Compound, Symmetry, Case, Theory, Remark, Result
ZnTiF₆, R-3, "Ga_Zn defect, 1-in-4 replacement", r2SCAN, -, cell spin magnetic moment 1 μB; maximum local spin moment 0.266 μB
SiO₂, Cc, "Sb_Si defect (site 2 of 2), 1-in-12 replacement", PBEsol, -, cell spin magnetic moment 1 μB; maximum local spin moment 0.198 μB
SrGaAlS₄, P4/nbm, "Hg_Al defect, 1-in-4 replacement", TM, -, cell spin magnetic moment 0.999 μB; maximum local spin moment 0.114 μB
Ba₂AuO₂Cl, R-3m, "Se_Cl defect, 1-in-7 replacement", r²SCAN+D3(BJ)-ATM, -, cell spin magnetic moment 1 μB; maximum local spin moment 0.111 μB
CsNa₂SbSe₄, I-42m, "P_Se defect, 1-in-16 replacement", r2SCAN, -, cell spin magnetic moment 1 μB; maximum local spin moment 0.507 μB
Cs₂RuCl₂Br₄, I4/mmm, "V_Cl[0] defect, 36-atom simulation cell", HSE06, -, cell spin magnetic moment 7 μB; maximum local spin moment 1.389 μB
RuAl₂, Fddd, "Nb_Ru defect, 1-in-8 replacement", r2SCAN, -, cell spin magnetic moment 2.926 μB; maximum local spin moment 1.036 μB
SrMoN₃, P1, "Nb_Mo defect (site 1 of 2), 1-in-6 replacement", r2SCAN, -, cell spin magnetic moment 1 μB; maximum local spin moment 0.212 μB
Ba₃Y₄O₉, R3, "Pt_Y defect (site 2 of 4), 1-in-8 replacement", r²SCAN+D3(BJ)-ATM, -, cell spin magnetic moment 1 μB; maximum local spin moment 0.467 μB
cassiterite (SnO₂), -, "P_O defect, 6.25% P doping", optB88-vdW, -, cell spin magnetic moment 0.996 μB; maximum local spin moment 0.377 μB
MgCd₃Te₄, Pm, "V_Cd[0] defect (site 3 of 3), 32-atom simulation cell", WC, "doubtful: the moment doesn't fit the electron count, so bands are partly filled on this k-mesh", cell spin magnetic moment 1.176 μB; maximum local spin moment 0.216 μB
CaWO₄, I4₁/a, "Hf_Ca defect, 10% Hf doping", PBEsol, -, cell spin magnetic moment 2 μB
Sr₃Cr₂O₈, C2, "V_Sr[0] defect (8-fold site), 26-atom simulation cell", N12, -, cell spin magnetic moment 2 μB; maximum local spin moment 0.821 μB
monoclinic ZrO₂, -, "Au_Zr defect, 1-in-8 replacement", r²SCAN-L, -, cell spin magnetic moment 1 μB; maximum local spin moment 0.349 μB
breyite (CaSiO₃), P-1, "Bi_Si defect (site 1 of 3), 1-in-6 replacement", PBEsol, -, cell spin magnetic moment 1 μB; maximum local spin moment 0.268 μB
GaSBr, Pmn2₁, "Pb_Ga defect, 1-in-8 replacement", LDA, -, cell spin magnetic moment 0.921 μB; maximum local spin moment 0.197 μB
La₂MoO₆, P2₁/c, "V_O[0] defect (site 3 of 3), 36-atom simulation cell", HSE06, doubtful: two programs disagree under PBEsol, cell spin magnetic moment 2 μB; maximum local spin moment 0.508 μB
delafossite YCuO₂, R-3m, "P_O defect, 1-in-26 replacement", r2SCAN, -, cell spin magnetic moment 1 μB; maximum local spin moment 0.237 μB
EuFCl, P4/nmm, "Br_Cl defect, 1-in-8 replacement", PBEsol+U, -, cell spin magnetic moment 56 μB; maximum local spin moment 6.746 μB
CuCrGeS₄, C2/m, "S_Ge[0] defect, 28-atom simulation cell", PBEsol, doubtful: it relaxed to a cell whose proportions differ from the given one's by over 8%, cell spin magnetic moment 0.000 μB; maximum local spin moment 2.392 μB
L10 FePt, -, "Cd_Pt defect, 1-in-16 replacement", r2SCAN, doubtful, cell spin magnetic moment 56.49 μB
SrH₄O₂I₂, C2/m, "Se_I defect, 1-in-6 replacement", PBEsol, -, cell spin magnetic moment 1 μB; maximum local spin moment 0.549 μB
antifluorite Li₂O, -, "Sn_Li defect, 1-in-16 replacement", LDA, "doubtful: the moment doesn't fit the electron count, so bands are partly filled on this k-mesh", cell spin magnetic moment 0.779 μB; maximum local spin moment 0.167 μB
Ba₂LaTaO₆, R-3, "Pt_Ta defect, 1-in-4 replacement", r²SCAN+D3(BJ)-ATM, -, cell spin magnetic moment 1 μB; maximum local spin moment 0.394 μB